Simulation summary

Compound; Case; Method; Remark; Result
gas-phase reaction H2O → OH + H; -; RPBE//PBE0-D3(BJ); not checked against measurements; reaction enthalpy at 298 K 474.0 kJ mol⁻¹
gas-phase reaction Ti(N(CH3)2)2Cl2 → Ti(N(CH3)2)Cl2 + N(CH3)2; -; PBE0-D3(BJ); not checked against measurements; "reaction enthalpy at 298 K 296.0 kJ mol⁻¹; entropy change on reaction at a temperature of 298 K and a pressure of 1 bar 185 J/(mol K)"
gas-phase reaction Ge(OMe)4 + NH3 → Ge(NH2)(OMe)3 + MeOH; -; CCSD(T)//PBE0-D3(BJ); not checked against measurements; reaction enthalpy at 298 K 22.8 kJ mol⁻¹
gas-phase reaction Al(C2H5)2Cp → Al(C2H5)Cp + C2H5; -; r2SCAN+rVV10//PBE0-D3(BJ); not checked against measurements; reaction enthalpy at 298 K 270.6 kJ mol⁻¹
gas-phase reaction Ir(C5Me5)(CO)2 + H2 → IrH(CO)2 + C5Me5H; -; ωB97M(2)//PBE0-D3(BJ); not checked against measurements; reaction enthalpy at 298 K 250.6 kJ mol⁻¹
the gas-phase reaction WCp2H2 + NH3 → WCp2H(NH2) + H2; -; PBE0-D3(BJ); not checked against measurements; "reaction enthalpy at 298 K 69.4 kJ mol⁻¹; reaction entropy at a temperature of 298 K and a pressure of 1 bar -26 J/(mol K)"
gas-phase reaction CH3C(CH2)NCH2 → CH2CCH2 + CH2NH; -; CCSD(T)//PBE0-D3(BJ); not checked against measurements; reaction enthalpy at 298 K 143.0 kJ mol⁻¹
gas-phase oxidative addition Rh(C2H4)2(acac) + HCl → RhH(C2H4)2(acac)Cl; acac: acetylacetonate; r2SCAN-D4//ωB97X-D3(BJ); the same calculation in ωB97M-V missed its lab check on transition metals' reaction enthalpies; enthalpy of reaction at 298 K -13.9 kJ mol⁻¹
gas-phase reaction Hacac → CH3CCC(CH3)O + H2O; Hacac: acetylacetone (enol); rev-vdW-DF2//PBE0-D3(BJ); not checked against measurements; reaction enthalpy at 298 K 197.4 kJ mol⁻¹
gas-phase addition pathway from MoO2Cl2 + N2H4 to MoO(NH2NH)(OH)Cl2; -; r2SCAN-D4//ωB97X-D3(BJ); not checked against measurements; enthalpy of reaction at 298 K -38.6 kJ mol⁻¹
gas-phase reaction CH2CCHC(CH2)OH → CH2C(OH)CHCCH + H; -; ωB97M-V//PBE0-D3(BJ); not checked against measurements; reaction enthalpy at 298 K 350.9 kJ mol⁻¹
gas-phase addition pathway from WO2Cl2 + SiH4 to WO(SiH3)(OH)Cl2; -; ωB97M-V//ωB97X-D3(BJ); not checked against measurements; "enthalpy of reaction at 298 K 37.7 kJ mol⁻¹; reaction Gibbs free energy (T = 100 °C, p = 1 bar) 87.1 kJ mol⁻¹; reaction Gibbs free energy (T = 200 °C, p = 1 bar) 100.6 kJ mol⁻¹; reaction Gibbs free energy (T = 300 °C, p = 1 bar) 113.8 kJ mol⁻¹; reaction Gibbs free energy (T = 400 °C, p = 1 bar) 126.8 kJ mol⁻¹"
the gas-phase reaction cyclo[C(CH2CH3)(SiI3)CHCHCHCH] → cyclo[C(CH2CH3)(SiI2)CHCHCHCH] + I; -; ωB97M(2)//PBE0-D3(BJ); not checked against measurements; reaction enthalpy at 298 K 295.7 kJ mol⁻¹
gas-phase silylation Ir(MeCp)(chd) + SiH4 → Ir(SiH3)(chd) + MeCpH; MeCpH: 1-methylcyclopentadiene, chd: 1,3-cyclohexadiene; ωB97M-V//ωB97X-D3(BJ); not checked against measurements; "enthalpy of reaction at 298 K 213.1 kJ mol⁻¹; reaction Gibbs free energy (T = 100 °C, p = 1 bar) 191.6 kJ mol⁻¹; reaction Gibbs free energy (T = 200 °C, p = 1 bar) 185.8 kJ mol⁻¹; reaction Gibbs free energy (T = 300 °C, p = 1 bar) 180.0 kJ mol⁻¹; reaction Gibbs free energy (T = 400 °C, p = 1 bar) 174.2 kJ mol⁻¹"
gas-phase reaction Si(CH3)3(NHSi(CH3)3) + cyclo[OSiH2OSiH2OSiH2] → Si(CH3)3(NHSiH2OSiH2OSiH2OSi(CH3)3); "second reactant: a molecular model of a siloxane ring of three Si; surface modeled: silica"; ωB97M-V//ωB97X-D3(BJ); not checked against measurements; "enthalpy of reaction at 298 K -55.6 kJ mol⁻¹; reaction Gibbs free energy (T = 100 °C, p = 1 bar) 4.8 kJ mol⁻¹; reaction Gibbs free energy (T = 200 °C, p = 1 bar) 22.5 kJ mol⁻¹; reaction Gibbs free energy (T = 300 °C, p = 1 bar) 40.2 kJ mol⁻¹; reaction Gibbs free energy (T = 400 °C, p = 1 bar) 58.0 kJ mol⁻¹"
gas-phase reaction TaBr4 → TaBr3 + Br; -; rev-vdW-DF2//PBE0-D3(BJ); "not checked against measurements; a ground state's spin is unsure"; reaction enthalpy at 298 K 379.6 kJ mol⁻¹